First-principles data

[RPBE ΔSCF on r2SCAN+rVV10 geometries] pristine Ru(0001), C atom (bonded to 3 H and C) of intact adsorbed acetic acid, coverage 0.99 per nm² (remark: the hole is probably overscreened in this small cell; a charge-transfer final state, so the main line may lie higher): C 1s binding energy (referenced to the Fermi level, calibrated to one measured line) = 285.91 eV
[rev-vdW-DF2] solid Ru(C5H4F)2 (C5H4F has SMILES Fc1cc[cH-]c1), molecular crystal, space group P21/c, 4 formula units per primitive cell, hypothetical packing copied from the Fe analogue (remark: this method missed its lab check on differences between like compounds): zero-point energy change on sublimation = -3.8 kJ/mol
[scalar-relativistic Hartree-Fock] an isolated pair of neutral Ne and Hf atoms, lowest electronic state found, relative to the separate atoms (remark: not checked against measurements; lacks spin-orbit coupling, which matters here): potential energy of interaction with the atoms 0.8 Å apart = 192.4 eV, potential energy of interaction with the atoms 0.9 Å apart = 119.8 eV, potential energy of interaction with the atoms 1 Å apart = 77.50 eV, potential energy of interaction with the atoms 1.1 Å apart = 51.05 eV, potential energy of interaction with the atoms 1.2 Å apart = 33.69 eV, potential energy of interaction with the atoms 1.3 Å apart = 22.18 eV
[HSE06 on r2SCAN geometries] amorphous In-Ga-O with In:Ga = 1:5, In atom (neighbours O at 2.11, 2.12, 2.15, 2.20 and 2.58 Å; nearest metal Ga at 2.93 Å; 2.09 Å from the defect) at an O vacancy holding one H (charge 0; as H on metal; the missing O was bonded to 1 In and 2 Ga; nearest metals Ga at 1.9 Å, In at 2.1 Å, Ga at 2.1 Å, Ga at 3.1 Å and Ga at 3.6 Å) (remark: a learned potential made the glass; this form is never the stable one in HSE06): Ns↑ − Ns↓ in the atom's PAW sphere = 0.061 electrons, p spin population ρp inside the atom's PAW sphere = 0.041 electrons, nd↑ − nd↓ in the atom's PAW sphere = 0.011 electrons
[r2SCAN meta-GGA] non-crystalline InGaZnO4, Zn atom (bonded to 4 O; 3.82 Å from the defect) at interstitial H (charge -1; as a hydroxyl; nearest metals Zn at 2.3 Å, Zn at 2.5 Å, Ga at 2.6 Å, Zn at 2.6 Å and Ga at 2.7 Å) (remark: not checked against measurements; a learned potential made the glass; metals trap two of the electrons, and in HSE06 such forms are almost never as stable as charge +1; without the cell's charged background, about 0.2 eV higher per unit of positive charge; with the core hole its sign may differ): initial-state chemical shift of the Zn 1s binding energy from its mean in the defect-free film = -0.15 eV, initial-state contribution to the Zn 1s binding energy shift, referenced to the same atom with no defect present = -0.16 eV
[r2SCAN+rVV10] α-cristobalite SiO2(101) with 4.9 single silanols per nm², C atom (in C16H36MgN4; bonded to 3 H and C; C-C 1.52 Å; one of 8 alike) of reacted bis(N,N'-diisopropylacetamidinato)magnesium (turned into C16H36MgN4 (with H2 from the slab, on O)), coverage 0.61 per nm² (remark: other products may be lower): d(C–H) = 1.09 Å, vertical distance above the highest heavy atom of the adsorbate-free surface = 1.4 Å
[r2SCAN meta-GGA] indium phosphide (InP) (F-43m), Sc substituting for In at the (110) antiphase boundary, after sliding sideways from the ideal structure, charge 0 (remark: not checked against measurements): ΔE_seg (site adjacent to the fault plane, nearest position, negative = segregation favored) = 0.763 eV, minimum segregation energy among sites near the fault, negative if attractive = -0.061 eV
[RPBE//rev-vdW-DF2] CH3C(O)2CHC(CH3)O* + O* → CH3C(O)2CHC(CH2)O* + OH* step on the (111) surface of Mo (remark: not checked against measurements): energy change of the surface reaction, each species adsorbed on its own = 0.07 eV
[HSE06-D3(BJ)//r2SCAN+rVV10] OH-terminated amorphous Al2O3 (7.2 OH nm⁻²), reaction [C4H12NSi]* + Mo(C6H6)2 → [C4H12NSi]Mo(C6H6)* + C6H6 at a full inhibitor layer of bis(dimethylamino)dimethylsilane (bound by SiMe2(NMe2)2 + H* → SiC4H12N* + C2H7N; 1.8 per nm²), less one molecule per cell,, 1.11 nm² cell (remark: not checked against measurements; an unconfirmed saddle; one patch of a glass that a learned potential made; the slab has a lower form): activation barrier from the adsorbed state = 3.27 eV
[r2SCAN+rVV10] an SnS-type monolayer of SnTe, at +4% biaxial strain, in a form with the cell's two metals shifted opposite ways, on the polar form's lattice (remark: not checked against measurements): E_tot w.r.t. the polar form = 72.99 meV per 4-atom cell
[ωB97M(2)//PBE0-D3(BJ)] gas-phase reaction SnMe3(NiPr2) → SnHMe3 + iPrN=CMe2 (remark: not checked against measurements): reaction enthalpy at 298 K = 65.4 kJ/mol
[DFT (PBEsol)] HfO2(-111) (monoclinic, hydroxylated, terminal OH 2.3/nm², bridging OH 2.3/nm²), band of the bend of OH bonded to Hf (one mode per cell) at the reacting site before the step O-H* + SiMe3Cl → O-SiMe3* + HCl, 1.3 nm² cell (remark: not checked against measurements): absolute IR intensity A per cell (E-field perpendicular to the surface) = 18 km/mol
[PBE0-D3(BJ)] gaseous BiCl2(hmds), hmds: bis(trimethylsilyl)amido: μ = 4.18 D, HOMO energy, E_HOMO = -7.27 eV, computed HOMO-LUMO energy gap = 5.64 eV, zero-point vibrational energy (ZPVE) = 606.7 kJ/mol, S°(298 K) = 631 J/(mol K), harmonic vibrational frequency of the most intense IR band = 887 cm⁻¹
[r2SCAN meta-GGA] dititanium nitride (Ti2N) (P4_2/mnm), Li solute, rich limits set by the pure elements or spontaneous vacancies, ignoring other compounds (remark: this method missed its lab check): activation energy for Ti-vacancy-mediated diffusion at equilibrium under Ti-rich conditions, referenced to the most stable site = 5.95 eV, equilibrium Ea for Ti-vacancy-assisted diffusion from the ground-state site, N-rich = 3.74 eV
[B3LYP-D4/C-PCM] first transition state in the aqueous cleavage of the Si-O bond of Si(OH)3-OAl(OH)2(H2O) (a cluster model of a silicate of Al) by HF2⁻, 3 further explicit waters, etchant at 1 mol/L, associative path; at this point: Si-F forms and H transfer: interatomic distance r(Si-O) for the bond to the departing group = 1.611 Å, unsigned wavenumber of the imaginary mode = 179 cm⁻¹, d(Si–F) of the forming bond = 2.196 Å, forming bond–leaving group bond angle = 87 °
[r2SCAN meta-GGA] La-substituted wurtzite AlN (16.7% of all cation sites) with neighboring c-plane cation layers filled one by one, stress-free, Al40La8N48 cell, uniform polarization reversal through the layered hexagonal structure (remark: not checked against measurements): polarisation switching barrier = 391.6 meV per formula unit, energy of the switched state referenced to the as-built state, dopants staying on the same sites = 0.1 meV per formula unit, c-axis spontaneous polarization, half the polarization change on switching = 120.7 μC cm⁻²